{"formula": "HfO2", "sg": "Pca21", "case": "C on O's site next to a vacancy of O, charge +1, spin 1/2, on the O site with 4 Hf at a mean 2.18 Å and the O site with 4 Hf at a mean 2.18 Å, about C1 symmetry", "xc": "DD-PBE0 on HSE06 geometries", "remark": "this charge is never the stable one; the electron may be partly the host's own", "net spin on all the C atoms [electrons]": 0.69, "net spin on all the Hf atoms [electrons]": 0.11, "net spin on all the O atoms [electrons]": 0.20}
{"formula": "ordered Hf0.5Zr0.5O2", "sg": "No. 7", "case": "tungsten-lanthanum pair (W_{Hf}–La_{Hf}), ordered phase of the alloy, minimum-energy defect configuration at each q", "xc": "HSE06", "remark": "the supercell may bias an open shell's anisotropy; not checked against measurements", "slope of the formation energy with tensile biaxial strain in the (001) plane (charge -1, Fermi level at the valence band top) [meV/%]": -200, "slope of the formation energy with tensile strain under uniaxial stress along [100] (charge -1, Fermi level at the valence band top) [meV/%]": -37}
{"formula": "solution-phase reaction [TeO(OH)5]⁻ + C4H6O6 ⇌ [Te(C4H3O6)(OH)4]⁻ + 2 H2O in water", "case": "ligand, in any protonation state: L-tartrate", "xc": "ωB97M-V/SMD//B3LYP-D4 with no outer waters", "remark": "not checked against measurements, and ωB97M-V/SMD's mean absolute error on binding constants is 9.3 log units", "log10 of the equilibrium constant at 25 °C": 8.7, "standard Gibbs energy of reaction at 25 °C [kJ/mol]": -49.9}
{"formula": "γ-InSe", "case": "iron at an interstitial site, using elemental reference phases for the atomic chemical potentials", "xc": "HSE06", "remark": "a lower state may be missing; a hybrid suits this metal reservoir poorly; not checked against measurements", "formation energy with Fermi level in mid gap [eV]": 1.10, "most stable charge with Fermi level in mid gap [e]": 2, "formation energy with Fermi level at valence band top (charge +2) [eV]": -0.05, "formation energy with Fermi level at valence band top (charge +1) [eV]": 0.63}
{"formula": "H-covered Si(001)-2×1, strained by +1.5% in its plane", "case": "reaction Si3H8(g) + H* → SiH3* + Si2H6(g) (exchange with a surface group; the molecule's Si atom gives one of its own H atoms to the leaving group, and takes the surface's) at a surface Si atom, 2.44 nm² cell", "xc": "transition-state theory on rev-vdW-DF2//r2SCAN+rVV10", "remark": "not checked against measurements", "log10 of the rate of crossing the barrier in s⁻¹ (from the gas at 1 Torr, per free site, 400 °C)": -8.7, "log10 of the rate of crossing the barrier in s⁻¹ (from the gas at 1 Torr, per free site, 600 °C)": -6.3, "log10 of the rate of crossing the barrier in s⁻¹ (from the gas at 1 Torr, per free site, 800 °C)": -4.7, "log10 of the rate of crossing the barrier in s⁻¹ (from the gas at 1 Torr, per free site, 1000 °C)": -3.6, "log10 of the rate constant of crossing the barrier in s⁻¹ (from the adsorbed state, 400 °C)": 0.1, "log10 of the rate constant of crossing the barrier in s⁻¹ (from the adsorbed state, 600 °C)": 3.1}
{"formula": "wurtzite AlN", "sg": "P63mc", "case": "Si on Al's site next to Ti on Al's site, charge +1, spin 1/2, about C1 symmetry, nucleus: Si with 4 N at 1.75 to 1.78 Å, part of the defect, 3.19 Å from the atom with the most spin", "xc": "HSE06", "net spin on the atom (in its Voronoi cell) [electrons]": 0.007, "net s spin on the atom (in its PAW sphere) [electrons]": 0.002, "net p spin on the atom (in its PAW sphere) [electrons]": 0.003, "net d spin on the atom (in its PAW sphere) [electrons]": 0.001}
{"formula": "uncovered (110) face of molybdenum", "case": "band of the torsion of CH3 bonded to three Mo (one mode per cell) at the reacting site after the step InMe3 → InMe2* + Me*, cell area 1.1 nm²", "xc": "rev-vdW-DF2", "remark": "such values missed their lab check in r2SCAN+rVV10; the product may have lower forms", "harmonic wavenumber [cm-1]": 473}
{"formula": "hexagonal NbSi2", "sg": "No. 180", "case": "rhodium diffusion via vacancies, Si-site species + V_Si pair, chemical-potential range cut off by elemental precipitation or spontaneous vacancies, stability against other compounds not imposed", "xc": "PBEsol on r2SCAN geometries", "remark": "the same calculation in r2SCAN missed its lab check; diffusion in real samples may be far faster", "activation energy of diffusion with equilibrium vacancies (Nb-rich) [eV]": 2.30, "activation energy of diffusion with equilibrium vacancies (Si-rich) [eV]": 3.29}
{"formula": "cubic ordered Ga0.75Al0.25P", "sg": "No. 215", "case": "ruthenium atom occupying a gallium lattice site, alloy with an ordered atomic arrangement", "xc": "HSE06", "distance from the Ru atom to its nearest neighbour, P (charge -2) [Å]": 2.33, "displacement of the Ru atom from the lattice site (charge -2) [Å]": 0.01}
{"formula": "MoP", "sg": "P-6m2", "case": "K on Mo's site, rich limits set by the pure elements or spontaneous vacancies, ignoring other compounds", "xc": "RPBE on r2SCAN geometries", "remark": "not checked against measurements", "solution energy (Mo-rich, K from bulk K) [eV]": 5.46, "solution energy (P-rich, K from bulk K) [eV]": 4.21}
{"formula": "amorphous 2:1:1 indium-gallium-zinc oxide", "case": "In atom (bonded to 6 O; 3.62 Å from the defect) at an O vacancy with one H 2.2 Å away (charge -1; as H on metal; the missing O was bonded to 1 In and 2 Ga; the metals nearest to the vacant site are Ga at 1.0 Å, Ga at 1.8 Å, In at 2.7 Å, In at 3.0 Å and Zn at 3.4 Å)", "xc": "LAK on r2SCAN geometries", "remark": "such values missed their lab check, which had only other elements; a learned potential made the glass; metals trap two of the electrons, and in HSE06 such forms are almost never as stable as charge +1", "quadrupole coupling C_Q of ¹¹⁵In [MHz]": -191}
{"formula": "cubic Cu", "sg": "No. 225", "case": "substitutional-interstitial V-N pair (V on the Cu site), 3.04 Å pair in a 108-site cell, 3 host atoms common to both first shells, N–Cu coordination number 6", "xc": "r2SCAN", "magnetic moment of V [μB]": 2.18, "magnetic moment of N [μB]": 0.02}
{"formula": "zinc-blende Si0.5Ge0.5", "case": "oxygen-phosphorus pair (O_{i}–P_{Ge}), an ordered alloy, charge 0, spin 1/2, about Cs symmetry, nucleus: O with 1 P at 1.59 Å and 1 Si at 1.64 Å, part of the defect, 1.59 Å from the atom with the most spin", "xc": "DD-PBE0 on HSE06 geometries", "remark": "this charge is never the stable one; probably depends on the cell's size; sensitive to the k-mesh", "isotropic ¹⁷O hyperfine coupling a [MHz]": -29.8, "axial ¹⁷O hyperfine coupling b (A∥ = a + 2b) [MHz]": -0.18, "quadrupole coupling eQVzz/h of ¹⁷O [MHz]": -7.76, "net spin on the atom (in its Voronoi cell) [electrons]": 0.024}
{"formula": "a-SiO2 (1 OH per 6 Si, Si36O75H6 supercell)", "case": "reaction Si-OH + HBr → Si-Br + H2O of one molecule with one Si-OH bond, local environment of one typical 1.61 Å bond: 4 O around the attacked Si, 1 H and 1 Si on the leaving O, whose remaining bond makes 125° with that bond", "xc": "r2SCAN on r2SCAN+rVV10 geometries", "remark": "the same calculation in r2SCAN+rVV10 missed its lab check on reaction energies; the glass is a bond-switching model", "reaction energy (from the free gas and the empty glass, with the by-product removed to the gas, negative if favourable) [eV]": 0.61}
{"formula": "oxygen vacancy near the a-La2O3/a-SiO2 interface", "case": "1.2 Å into the amorphous SiO2 from interface 1, total charge 0, reaction: Si-Si + H2O → Si-OH + H-Si", "xc": "HISS", "remark": "one path at one site in one model; a route with other bond changes is lower; not checked against measurements", "energy of the transition state relative to the neutral site alone and H2O in the gas [eV]": 1.70}
{"formula": "zero-bias MIM junction of FE HfO2(111) (Pca2_1) with Ru(0001) on both sides", "case": "6 cation planes thick, hcp Ru strained to fit the film, abrupt single-domain model, polarization counted from cubic fluorite, with 1/2 O removed and 1/2 N added for each outermost cation at its top interface", "xc": "RPBE on r2SCAN+rVV10 geometries", "remark": "not checked against measurements", "difference between the polarities in the two interfaces' mean electron barrier (polarized up minus down) [eV]": -0.19, "energy difference between the polarities (polarized up minus down) [J/m²]": -0.20}
{"formula": "B4 ZnO", "case": "sodium-silver pair (Na_{Zn}–Ag_{Zn}), charge -1, spin 1/2, about Cs symmetry, nucleus: Zn with 4 O at 1.92 to 1.98 Å, 3.11 Å from the atom with the most spin, mean of 2 alike", "xc": "HSE06", "remark": "sensitive to the k-mesh", "quadrupole coupling eQVzz/h of ⁶⁷Zn [MHz]": -11.1, "field-gradient asymmetry η": 0.44, "net spin on the atom (in its Voronoi cell) [electrons]": 0.003, "net s spin on the atom (in its PAW sphere) [electrons]": -0.001, "net p spin on the atom (in its PAW sphere) [electrons]": -0.001, "net d spin on the atom (in its PAW sphere) [electrons]": 0.003}
{"formula": "NH3 on Ir(211) in the presence of preadsorbed Cp (1.6 × 10¹⁴ cm⁻²)", "case": "surface cell area 1.82 nm²", "xc": "rev-vdW-DF2", "remark": "this method missed its lab check on clean surfaces", "adsorption energy (negative if bound) [eV]": -1.19}
{"formula": "gaseous SF5Br", "case": "name: bromopentafluorosulfur", "xc": "binary-encounter-Bethe (BEB) theory on G0W0 levels//ωB97X-D3(BJ)", "remark": "not checked against measurements", "electron energy at the peak of the ionization cross section [eV]": 101}
{"formula": "interstitial H in amorphous In-Ga-Mg oxide (In:Ga:Mg = 1:1:1)", "case": "154-atom sample no. 6", "xc": "r2SCAN + transition-state theory", "remark": "a learned potential made the glass; the activation energy is too high, to judge by measurements on In-Ga-Zn oxides", "activation energy of the defect's diffusivity (charge +1, 100 to 400 °C) [eV]": 1.26, "log10 of the diffusivity's Arrhenius prefactor in cm²/s (charge +1, 100 to 400 °C)": -1.2}
{"formula": "amorphous indium-gallium oxide (1:5 In:Ga)", "case": "In atom (with a share of the trapped electrons; neighbours O at 2.11, 2.18, 2.22 and 2.47 Å; nearest metal Ga at 2.68 Å; 3.66 Å from the defect) at interstitial H (charge -1; as a hydroxyl; nearest metals Ga at 2.2 Å, Ga at 2.3 Å, Ga at 2.3 Å, Ga at 2.6 Å and Ga at 2.7 Å)", "xc": "LAK ΔSCF on r2SCAN geometries", "remark": "not checked against measurements; a learned potential made the glass; metals trap two of the electrons, and in HSE06 such forms are almost never as stable as charge +1; includes a lasting rearrangement of the glass; without the cell's charged background, about 0.2 eV higher per unit of positive charge", "core-level In 3d binding-energy shift (relative to its element's mean in the defect-free film) [eV]": -0.38}
{"formula": "Zn2SnO4 (P4122) with 25% of the Sn sites occupied by Mo (3.1×10²¹ cm⁻³)", "case": "without spin-orbit coupling, periodic arrangement of neutral dopant atoms, undoped bulk r2SCAN cell dimensions", "xc": "TASK on r2SCAN geometries", "remark": "not checked against measurements; other states lie between the host-like edges", "theoretical change in the band gap on doping (between the host-like band edges) [eV]": 0.343}
{"formula": "the reaction CH2CH* → CH2* + CH* on Sc/Si-terminated ScSi(010) (axes c < a < b)", "xc": "r2SCAN+rVV10//rev-vdW-DF2", "remark": "not checked against measurements", "reaction energy (each species adsorbed separately) [eV]": 0.49}
{"formula": "amorphous 2:1:3 indium-gallium-zinc oxide", "case": "Zn atom (bonded to 3 O at 1.88 to 1.99 Å), sample 3, generated by quenching, no defect introduced", "xc": "HSE06 on r2SCAN geometries", "remark": "such values missed their lab check; a learned potential made the glass", "quadrupole coupling C_Q of ⁶⁷Zn [MHz]": 50.1}
{"formula": "Σ5 (001) twist grain boundary in fcc Ag", "xc": "LAK + Landauer transport", "remark": "the same calculation in r2SCAN missed its lab check", "specific resistance [fΩ m²]": 0.184, "mean electron reflection probability [%]": 13.6, "Landauer conductance per area [×10¹⁵ S/m²]": 0.7385}
{"formula": "reactant complex of the gas-phase protolysis ScCp3 + N2H4 → Sc(NH2NH)Cp2 + CpH", "case": "spin singlet", "xc": "ωB97X-D3(BJ)", "entropy at 298 K and 1 bar relative to the separated reactants [J/(mol K)]": -156.3, "total Hirshfeld charge on the first reactant's atoms [e]": -0.16}
{"formula": "4H-SiC", "case": "scandium-oxygen pair (Sc_{Si}–O_{C}), 4H polytype, charge 0, spin 1/2, on the hexagonal site of C and the quasi-cubic site of Si, about C1 symmetry, nucleus: C with 4 Si at 1.86 to 1.89 Å, 1.86 Å from the atom with the most spin, the lower in isotropic coupling's size of 2 such", "xc": "r2SCAN on HSE06 geometries", "remark": "in a test radical the isotropic part was over 25% off the all-electron value", "isotropic ¹³C hyperfine coupling a [MHz]": 26.3, "axial ¹³C hyperfine coupling b (A∥ = a + 2b) [MHz]": 5.35}
{"formula": "bare W(211)", "case": "recoil ejection of W from the surface, kick along the outward normal to the W atom, which has 8 W-W bonds to the surface and is outermost, 0.98 nm² cell at 0 K, one trajectory after a recoil of 10.59 eV", "xc": "r2SCAN molecular dynamics", "force pulling the W back (at 195.63 fs) [eV/Å]": 0.68, "force pulling the W back (at 249.63 fs) [eV/Å]": 0.30}
{"formula": "HfSiO4", "sg": "I41/amd", "case": "Si on Hf's site next to a vacancy of Hf, charge 0, spin 1, about C1 symmetry, nucleus: Hf with 8 O at 1.98 to 2.38 Å, 3.98 Å from the atom with the most spin", "xc": "HSE06", "remark": "the isotropic part lacks core polarization", "principal ¹⁷⁷Hf hyperfine value (smallest in size) [MHz]": -5.54, "principal ¹⁷⁷Hf hyperfine value (middle in size) [MHz]": -5.67, "principal ¹⁷⁷Hf hyperfine value (largest in size) [MHz]": -6.28}
{"formula": "neutral Os atom interacting with a neutral Ir atom in vacuum", "case": "unrestricted formalism, lowest electronic state obtained", "xc": "scalar-relativistic r2SCAN", "net number of unpaired spins (1 Å apart)": 5, "net number of unpaired spins (1.1 Å apart)": 3, "net number of unpaired spins (1.2 Å apart)": 3, "net number of unpaired spins (1.3 Å apart)": 1, "net number of unpaired spins (1.4 Å apart)": 1, "net number of unpaired spins (1.5 Å apart)": 1}
{"formula": "adsorbed CHCHCCH(O)CH2CHCC on Rh(100)", "xc": "r2SCAN+rVV10//rev-vdW-DF2", "remark": "the same calculation in rev-vdW-DF2 missed its lab check", "formation energy (against CH4(g), H2O(g) and H2(g)) [eV]": 8.35}
{"formula": "Br-covered InP(110) at a coverage of 12.2 Br atoms/nm², starting from the clean surface", "case": "removal of one surface atom as InBr2(g), 1.47 nm² surface cell", "xc": "r2SCAN+rVV10", "remark": "not checked against measurements; a rebuilt layer, which a real surface needn't reach; an upper bound", "removal energy (at the easiest site found, with any ligands taken from the surface) [eV]": 3.09}